Simulation summary

Formula	Symmetry	System	Functional	Result
antimony telluride (Sb2Te3)	-	ultrathin sheet, ε = +1.6% along the shortest lattice translation, zero transverse strain	HSE06@PBE	calculated smallest direct gap 1.136 eV
Bi3SbTe6	-	ultrathin sheet	optB86b-vdW	ionization potential 5.4 eV
hexagonal GeSiO4	P63	-	DFT-PBE	calculated band gap 4.4 eV
tetragonal Cu2BaPBr	I4mm	+3% biaxial strain parallel to (001)	DFT-PBE	energy relative to the unstrained cell 11.34 meV/atom; mean in-plane stress, positive in tension 2.463 GPa